At the r2SCAN meta-GGA level, tetragonal TaPt₈ (space group I4/mmm) shows a mean Bader basin volume (Ta) of 11.2 Å³ and a mean Bader basin volume (Pt) of 15.9 Å³.

At the r2SCAN+U level, Ag2MgMn2O6 (space group R-3) shows an electron density of states mass of 3.4 m_e, an effective density of conduction states at 300 K of 1.6e+20 per cm³, a distance to the next conduction band of its spin of 0.60 eV, a distance to the conduction bottom of the other spin of 0.78 eV, a hole mass of 2.3 m_e and a hole density of states mass of 5.1 m_e.

According to r2SCAN meta-GGA, cubic WMnRuAl (space group F-43m) has a nearest neighbours (Mn–Al) of 2.59 Å, a nearest neighbours (Ru–Al) of 2.59 Å and a nearest neighbours (W–Mn) of 2.59 Å.

At the r2SCAN+rVV10 level, rhombohedral CsPCl₆ (space group R-3m) shows a mean electron mass of 0.96 electron masses.

At the r2SCAN shifted to the HSE06 gap level, tetragonal Rb₂NaCmF₆ (space group I4/m) shows a refractive index at long wavelengths of 1.47, an electronic permittivity of 2.15, a refractive index at 589 nm of 1.47, a birefringence at long wavelengths of 0.002, a birefringence at 589 nm of 0.002 and a Abbe number of 86.

At the r2SCAN+U level, triclinic Cu₃Mo₂O₈(OH)₂ (space group P-1) shows a mean Bader charge (Cu) of 1.33 e, a mean Bader charge (Mo) of 2.77 e, a mean Bader charge (O) of -1.07 e and a mean Bader charge (H) of 0.62 e.

According to r2SCAN+U, Na10Co4O9 (space group P-1) has a mean Bader charge (Na) of 0.85 e, a mean Bader charge (Co) of 1.03 e and a mean Bader charge (O) of -1.40 e.

At the r2SCAN meta-GGA level, orthorhombic ZrAu₆Zn₅ (space group Cmmm) shows an interband ε2 (3 eV) of 11 and an interband ε2 (5 eV) of 5.5.